* Cu2MgGeTe4 [I-42m]: strained cells' stresses (r2SCAN) P-wave modulus M as provided to AMSET 79 GPa
* ordered Bi2Te1.5S1.5 [R3m]: strained cells' stresses (r2SCAN+D4) P-wave modulus M as provided to AMSET 54 GPa
* Ag2GaAlO4 [P-3m1], temperature: 300, bands: hse06, carriers: holes, doping: 19: strained cells' stresses (r2SCAN) P-wave modulus M as provided to AMSET 242 GPa
* orthorhombic BiTaO4: strained cells' stresses (r2SCAN+rVV10) P-wave modulus M as provided to AMSET 174 GPa
* CuGa2AsS2 [I-4m2]: strained cells' stresses (r2SCAN) P-wave modulus M as provided to AMSET 134 GPa
* Pb2Te3 [C2/c], temperature: 600, carriers: holes, doping: 19: strained cells' stresses (r2SCAN+rVV10) P-wave modulus M as provided to AMSET 49 GPa
* Ag2CdSiTe4 [I-4]: strained cells' stresses (r2SCAN+rVV10) P-wave modulus M as provided to AMSET 66 GPa
* BiSc(BO3)2 [R-3]: strained cells' stresses (r2SCAN+rVV10) P-wave modulus M as provided to AMSET 241 GPa
* Al2GeS [I-42d], temperature: 600, carriers: holes, doping: 19: r²SCAN P-wave modulus M as provided to AMSET 120 GPa
* PbCu2O2 [C2/c], temperature: 600, bands: hse06, carriers: holes, doping: 19: strained cells' stresses (r2SCAN+U) P-wave modulus M as provided to AMSET 83 GPa
* MgIn2Te4 [I-4]: strained cells' stresses (r2SCAN+rVV10) P-wave modulus M as provided to AMSET 47 GPa
* Pb2MgO3 [Pnma]: strained cells' stresses (r2SCAN) P-wave modulus M as provided to AMSET 53 GPa
* Al2BiSb [I-42d]: strained cells' stresses (r2SCAN+rVV10) P-wave modulus M as provided to AMSET 91 GPa
* Ag4GeO4 [P42/n]: strained cells' stresses (r2SCAN) P-wave modulus M as provided to AMSET 74 GPa
* CaCuAs [P63/mmc]: strained cells' stresses (r2SCAN) P-wave modulus M as provided to AMSET 137 GPa
* half-Heusler TiPtGe: strained cells' stresses (r2SCAN) P-wave modulus M as provided to AMSET 257 GPa
* Be2PN3 [Cmc21]: strained cells' stresses (r2SCAN) P-wave modulus M as provided to AMSET 491 GPa
* Ca4As2S [I-42d]: strained cells' stresses (r2SCAN+rVV10) P-wave modulus M as provided to AMSET 92 GPa
* chalcopyrite ZnSnP2 [I-42d], temperature: 600, bands: hse06, carriers: electrons, doping: 19: strained cells' stresses (r2SCAN) P-wave modulus M as provided to AMSET 132 GPa
* orthorhombic SiAs2: strained cells' stresses (r2SCAN+rVV10) P-wave modulus M as provided to AMSET 49 GPa
* As2Te2Se [R-3m], temperature: 900, bands: hse06, carriers: holes, doping: 19: strained cells' stresses (r2SCAN+D4) P-wave modulus M as provided to AMSET 62 GPa
* ordered Mg0.75Zn0.25S [Pmn21], temperature: 900, bands: hse06, carriers: electrons, doping: 19: strained cells' stresses (r2SCAN+rVV10) P-wave modulus M as provided to AMSET 95 GPa
* rock-salt SrSe [Fm-3m]: strained cells' stresses (r2SCAN+rVV10) P-wave modulus M as provided to AMSET 88 GPa
* Zn2InGaO5 [P63/mmc]: strained cells' stresses (r2SCAN) P-wave modulus M as provided to AMSET 248 GPa